DFT results

Ba1 Cu2 Sb2 (space group I4/mmm) | DFT (r2SCAN) | R(450 nm) 46 % | R(550 nm) 47 % | R(633 nm) 45 % | R(650 nm) 44 %
Mg3Au2Zn2P4 (space group P-3m1) | DFT (r2SCAN) | R(450 nm) 43 % | R(550 nm) 40 % | R(633 nm) 40 % | R(650 nm) 39 %
Pd1 Pt2 Rh1 (space group R$\bar{3}$m) | DFT (r2SCAN) | R(450 nm) 70 % | R(550 nm) 75 % | R(633 nm) 77 % | R(650 nm) 77 %
Ir3 Ni1 Si2 (space group P$\bar{4}$m2) | DFT (r2SCAN) | R(450 nm) 49 % | R(550 nm) 61 % | R(633 nm) 66 % | R(650 nm) 67 %